Computed values

Formula	Theory	Remark	Log10 of the high-pressure rate constant in s⁻¹ (200 °C)	Log10 of the high-pressure rate constant in s⁻¹ (300 °C)	Log10 of the high-pressure rate constant in s⁻¹ (400 °C)
gas-phase reaction AlH2(OEt) → AlH2(OH) + C2H4	transition-state theory on ωB97M-V//PBE0-D3(BJ)	not checked against measurements	-16.4	-11.2	-7.5
gas-phase reaction Bi(NMe2)3 → BiH(NMe2)2 + MeN=CH2	transition-state theory on r2SCAN-D4//PBE0-D3(BJ)	not checked against measurements	-5.5	-2.2	0.2